When interstitial F at the Si core of the Lomer edge dislocation in SiC [F-43m] (Burgers vector 1/2⟨110⟩, line along ⟨110⟩, glide plane (001), core structure: 5/7 ring, one defect per 12.3 Å of line) is calculated with r²SCAN (remark: this method missed its lab check in Si; the crystal between the cell's cores is strongly sheared), the binding energy to the dislocation in charge state +1 (positive = attractive) is 4.95 eV.
We ran r²SCAN on V_As at the Ga core of the perfect 60° dislocation in GaAs [F-43m, no. 216] (Burgers vector 1/2⟨110⟩, line along ⟨110⟩, glide plane (111), core structure: glide set, with a 5/7 ring and a single period, one defect per 16.0 Å of line) (remark: this method missed its lab check in Si; includes the potential of a charged line, which depends on the cell) and found that its dislocation binding energy for a Fermi level 0.16 eV above the valence band maximum, positive if attractive is 1.39 eV and its dislocation binding energy for a Fermi level 0.72 eV above the valence band maximum, positive if attractive is 2.20 eV.
We ran dielectric-dependent r²SCAN hybrid on r²SCAN geometries on Si_Al at the perfect basal screw dislocation in AlN [P6$_{3}$mc, no. 186] (Burgers vector 1/3⟨11-20⟩, line along ⟨11-20⟩, core structure: shuffle set, in the middle of a six-membered ring, one defect per 12.4 Å of line) (remark: the same calculation in r2SCAN missed its lab check in Si) and found that its binding energy to the dislocation in charge state +1 (positive = attractive) is 0.14 eV.
We ran dielectric-dependent r²SCAN hybrid on r²SCAN geometries on Mg_Si at the 90° Shockley partial in Si [Fd-3m, no. 227] (Burgers vector 1/6⟨112⟩, line along ⟨110⟩, glide plane (111), core structure: glide set, with the single-period reconstruction, one defect per 15.4 Å of line) (remark: the same calculation in r2SCAN missed its lab check) and found that its E$_{b}$ to the dislocation (E$_{b}$ > 0 attractive), E$_{F}$ at midgap, q$_{core}$ = 0, q$_{bulk}$ = -1 is 1.47 eV.